* chalcopyrite BeSiN2 (I-42d): HSE06 hybrid DFT calculated Eg (direct) 4.872 eV
* In3PAs2 (Imm2): GFN1-xTB (tight binding) B0 58 GPa
* MgWRh2 (P4/mmm): DFT (PBEsol) elastic stiffness constant C13 129.9 GPa, elastic stiffness constant C33 217.9 GPa, elastic stiffness constant C44 123.8 GPa, direction-averaged Drude plasma frequency 6.451 eV, in-plane Drude plasma frequency 6.236 eV, free-carrier plasma energy in the c direction 6.860 eV
* ScRh3B2 (P6/mmm): r2SCAN meta-GGA N(E) within ~0.2 eV of EF 0.393 states/eV per atom